Computed values

| Compound | Space group | System | Theory | Result |
|---|---|---|---|---|
| Au1 In1 S2 | P4$_{2}$/m, #84 | -0.5% biaxial strain in the (001) plane | hybrid DFT (HSE06) | unit-cell edge length a 6.350 Å; c lattice constant 6.781 Å; density 4.565 g/cm³; mean nearest-neighbour (NN) spacing 2.351 Å; distance from sulfur to the closest atom in its first coordination shell 2.300 Å; largest S–ligand distance in the first coordination shell 2.505 Å |
| Be1 Sb2 | P2$_{1}$/c, #14 | at 5 GPa | PBEsol0 | calculated E$_{g}$ 1.53 eV |
| Gd1 Li1 Mg2 | I4/mmm, #139 | - | TASK | electronic density of states near the Fermi level (within about 0.4 eV) 0.412 states/eV per atom; largest on-site spin moment 7.275 μ_B |
| Fe5 Si1 | P-3m1, #164 | -0.5% biaxial strain in the (0001) plane | DFT (PBEsol) | ε$_{⊥}$ (normal to the (0001) plane) 0.326 % |